crystal & system & theory & remark & lower limit of log10 of the uptake rate on Cu(111) over that on H-terminated SiC (150 °C) & lower limit of log10 of the uptake rate on Cu(111) over that on H-terminated SiC (250 °C) & lower limit of log10 of the uptake rate on Cu(111) over that on H-terminated SiC (350 °C) & upper limit of log10 of the uptake rate on Cu(111) over that on H-terminated SiC (150 °C) & upper limit of log10 of the uptake rate on Cu(111) over that on H-terminated SiC (250 °C) & upper limit of log10 of the uptake rate on Cu(111) over that on H-terminated SiC (350 °C) \\
\hline
bare Cu(111) versus 4H-SiC(0001), with one H on each top Si atom & initial uptake of HfCl4 with no inhibitor, under 10 Pa of precursor & transition-state theory on rev-vdW-DF2//r²SCAN+rVV10 (no better than guessing on published processes) & this method missed its lab check on sticking probabilities; first steps on ideal surfaces, not a film's selectivity; the limits are for a further step that takes 1 s or no time; this approach missed its lab check on selectivity & 11.7 & 7.3 & 4.2 & 34.1 & 28.4 & 24.5 \\